With PBE, we obtain for substitutional Zn on the Mg site in Mg2Pt [Fm-3m] (1 in 16) an a of 6.257 angstrom, a mean dopant-site bond length (CN = 4) of 2.667 angstrom and a relative change in mean atomic volume of -1.007 %. With PBEsol, we obtain for KS3Ta [R3m] an a of 6.818 angstrom, a unit cell dimension c of 8.436 angstrom, a volumetric mass density of 4.639 g/cc, a mean distance to the closest neighbouring atom of 2.508 angstrom and an average distance from Ta to its 3 nearest neighbors of 2.292 angstrom. With PBE, we obtain for substitutional O on the N site (next to 1 Hf and 3 Si) in Hf3N8Si3 [R-3m] (1 in 16) an a of 5.909 angstrom, a unit cell dimension c of 15.29 angstrom, a mean dopant-site bond length (CN = 4) of 2.111 angstrom and a relative change in mean atomic volume of 0.252 %. Calculations on substitutional Fe on the Ga site (site 6 of 8) in Ga4SSe3 [P3m1] (1 in 24) with PBE+D3(BJ) yield an a of 3.747 angstrom, a unit cell dimension c of 31.28 angstrom, a mean dopant-site bond length (CN = 4) of 2.308 angstrom and a relative change in mean atomic volume of -0.630 %.